Computed values

- Nd-doped tetragonal (P42/nmc) ZrO2 with Nd on 6.25% of cation sites and compensating vacancies on 1.56% of O sites, ε_xx = ε_yy = -2% referred to the polar phase's (001) plane, this phase's own lowest-energy orientation, one SQS realization, Zr30Nd2O63: PBEsol (remark: the same calculation in r2SCAN+rVV10 missed its lab check) mean static k value at fixed strain 40.1, static relative permittivity perpendicular to the film (constant strain, fourfold axis normal to the film) 24.9, lowest principal static dielectric constant at constant strain 24.9, middle principal static relative permittivity at fixed strain 45.6, largest principal static ε_r at constant strain 49.7
- Sr/W co-substituted Pca2₁ HfO2 (Sr on 6.25% of cation sites, W on 6.25% of cation sites), fully relaxed Hf28Sr2W2O64 supercell, one special quasi-random structure: LDA mean static k value at fixed strain 23.2, long-axis (a) static dielectric constant, strain-clamped 20.6, ε_22(0), electronic plus ionic, at fixed strain 26.0, static dielectric constant along the polar c axis at fixed strain 23.1
- Ba/Nb co-substituted Pca2₁ Hf0.5Zr0.5O2 (Ba on 6.25% of cation sites, Nb on 12.5% of cation sites), fully relaxed Hf13Zr13Nb4Ba2O64 supercell, one special quasi-random structure: HSE06 mean static k value at fixed strain 28.3, long-axis (a) static dielectric constant, strain-clamped 23.8, ε_22(0), electronic plus ionic, at fixed strain 31.6, static dielectric constant along the polar c axis at fixed strain 29.4
- monoclinic Hf0.75Zr0.25O2, space group P21/c, with Ge substituted on 3.12% of the cation sublattice, fully relaxed Hf23Zr8GeO64 supercell, one special quasi-random structure: HSE06 mean static k value at fixed strain 17.8, lowest principal static dielectric constant at constant strain 15.2, middle principal static relative permittivity at fixed strain 18.1, largest principal static ε_r at constant strain 20.1
- tetragonal P42/nmc HfO2 with Ba and Mo substituting 3.12% and 3.12% of the cations, respectively, fully relaxed Hf30BaMoO64 supercell, one special quasi-random structure: r2SCAN (remark: the same calculation in r2SCAN+rVV10 missed its lab check; the tetragonal cell is distorted, and is tetragonal only on average; linear only in small fields; functionals disagree widely) mean static k value at fixed strain 54.3, lowest principal static dielectric constant at constant strain 19.8, middle principal static relative permittivity at fixed strain 66.0, largest principal static ε_r at constant strain 77.2
- Ca/W co-substituted Pca2₁ ZrO2 (Ca on 3.12% of cation sites, W on 3.12% of cation sites), fully relaxed Zr30CaWO64 supercell, one special quasi-random structure: LDA mean static k value at fixed strain 25.1, long-axis (a) static dielectric constant, strain-clamped 21.8, ε_22(0), electronic plus ionic, at fixed strain 27.2, static dielectric constant along the polar c axis at fixed strain 26.3
- perovskite-type SrTiO3 in which calcium replaces 4 of the strontium atoms and zirconium replaces 4 of the titanium atoms in 8 formula units, single SQS cell clamped at its stress-free shape and volume, P1 space group, pseudocubic setting with a ≤ b ≤ c, one domain, T = 0 K: LDA (remark: the same calculation in r2SCAN+rVV10 missed its lab check; the perovskite cell's tilts and polarity may come from its cation order; the cell is polar, so this may be a frozen ferroelectric's response; omits the quantum motion that keeps real SrTiO3 non-polar) average static dielectric constant 67.5, static dielectric constant along a 104, static dielectric constant along b 49.0, zero-frequency relative permittivity for E ∥ c 49.5
- t-phase HfO2 (P42/nmc) doped with 6.25% Y (cation-site basis) and 3.12% H (anion-site basis), fully relaxed Hf30Y2O62H2 supercell, one special quasi-random structure: r2SCAN+rVV10 (remark: this method missed its lab check; linear only in small fields) mean static k value at fixed strain 69.7, lowest principal static dielectric constant at constant strain 18.5, middle principal static relative permittivity at fixed strain 79.2, largest principal static ε_r at constant strain 111.3